DFT results

| Compound | Symmetry | System | Method | Calculated band gap [eV] |
|---|---|---|---|---|
| PtTi$_{2}$S$_{4}$Se$_{2}$ | Cm, no. 8 | - | PBE0 | 1.70 |
| PbMgSe$_{2}$ (100) | C2/m, no. 12 | 4.0 Å thick film | DFT-HSE06 | 2.84 |
| Pt$_{4}$Rh$_{5}$ (001) | I4/mmm, no. 139 | 5.8 Å thick film | DFT-HSE06 | 0.00 |
| Au$_{3}$Mn | - | thin film exposing the (100) face, ca. 8 Å thick, outermost gold exchanged for copper | DFT-r2SCAN | 0.00 |
| AgAuScY | P4mm, no. 99 | - | DFT-r2SCAN | 0.00 |
| MoW$_{2}$Nb$_{2}$ (010) | Fmm2, no. 42 | 9.0 Å thick film | r²SCAN+rVV10 | 0.00 |
| Al$_{2}$Sr$_{3}$As$_{4}$ | C2/m, no. 12 | - | DFT-HSE06 | 0.76 |
| Ir$_{4}$LaGe$_{6}$ | - | thin film exposing the (001) face, thickness t ≈ 9 Å (ordered-cell indices), Sn substitution at the outermost Ge sites | DFT-r2SCAN | 0.00 |
| Pt$_{4}$MoNb (110) | Pmmm, no. 47 | 4.5 Å thick film | PBEsol+DMFT | 0.00 |
| MgHfAs2 | R-3m | - | TM | 0.00 |
| AlY$_{2}$ (010) | Pnma, no. 62 | 5.1 Å thick film | BEEF-vdW | 0.00 |
| PdCo$_{3}$ (0001) | P6$_{3}$/mmc, no. 194 | 8.2 Å thick film | PBEsol+DMFT | 0.00 |